Simulation summary

1. tungsten ditelluride (WTe2), point defect Se_Te in a sheet, doped with 12.5% selenium: r²SCAN (remark: doubtful) CBM depth below vacuum 3.8 eV
2. (11-20) SrSnTeO6 surface in P312, slab thickness = 8.0 Å: HISS+SOC CBM depth below vacuum 4.3 eV
3. HgIn2PbCl4 in C2/m, (010) surface, 6.5 Å film: GGA-PBEsol CBM depth below vacuum 3.7 eV
4. calcium nitride (Ca3N2) in P-3m1, (11-20) facet, slab thickness = 11.5 Å: HSE CBM depth below vacuum 1.8 eV
5. PbCdBr2I2 in C2/m, sheet, 4 layers: HSE06+D3(BJ) CBM depth below vacuum 3.5 eV
6. (001) KLiO surface in Cmce, slab thickness = 12.8 Å: WC CBM depth below vacuum 1.8 eV
7. (010) ordered HgSe0.6Te0.4 surface in Imm2, slab thickness = 11.1 Å: HSEsol CBM depth below vacuum 4.7 eV
8. (11-20) ordered AlP0.4Sb0.6 surface in R3m, slab thickness = 4.2 Å: HSE03 CBM depth below vacuum 3.6 eV
9. (010) Sc2In2GaN5 surface in Immm, slab thickness = 9.1 Å: GGA-PBEsol CBM depth below vacuum 3.5 eV
10. (11-20) LiAuH2 surface in R-3m, slab thickness = 14.1 Å: r2SCAN+D3(BJ)-ATM (remark: doubtful: the k-points may have missed a band edge, or a crossing of bands) CBM depth below vacuum 3.8 eV
11. (11-20) ordered In0.5Ga0.5P surface in P3m1, slab thickness = 4.0 Å: GGA-PBEsol CBM depth below vacuum 3.8 eV
12. (010) ordered InP0.25As0.75 surface in Cm, slab thickness = 4.3 Å: GGA-PBEsol CBM depth below vacuum 3.6 eV
13. RhPoBr, neutral point defect V_Br in a sheet, simulation box of 36 atoms: r²SCAN CBM depth below vacuum 4.3 eV
14. (010) Cs2BaSn2S4 surface in C2/m, slab thickness = 6.2 Å: GGA-PBEsol CBM depth below vacuum 2.4 eV
15. (110) Cs2Zn2STe2 surface in C2/m, slab thickness = 8.2 Å: r2SCAN+D4 CBM depth below vacuum 1.3 eV
16. PbCl2, (001) film, about 9 Å thick, with Br for the outermost Cl: GGA-PBEsol CBM depth below vacuum 3.5 eV
17. Sn2Ge3C in P3m1, (11-20) surface, 3.9 Å film: optB88-vdW CBM depth below vacuum 4.1 eV
18. (010) Ag2CdGeSeTe3 surface in Cm, slab thickness = 8.8 Å: HSE CBM depth below vacuum 4.3 eV
19. Hf2TiS6, neutral point defect S_Hf in a sheet, simulation box of 36 atoms: LDA (remark: doubtful) CBM depth below vacuum 5.6 eV
20. SrCdAsI in R-3m, sheet, layer number N = 1: r²SCAN CBM depth below vacuum 4.6 eV
21. (010) Sr6SeTe5 surface in C2/m, slab thickness = 20.8 Å: r²SCAN CBM depth below vacuum 2.6 eV
22. (110) NiTaO4 surface in I41md, slab thickness = 9.3 Å: r²SCAN CBM depth below vacuum 7.1 eV
23. antimony telluride (Sb2Te3) in Fdd2, (110) facet, slab thickness = 9.5 Å: HSE CBM depth below vacuum 3.9 eV
24. (100) Tl2HgGeTe4 surface in I-42m, slab thickness = 12.5 Å: HSE CBM depth below vacuum 4.4 eV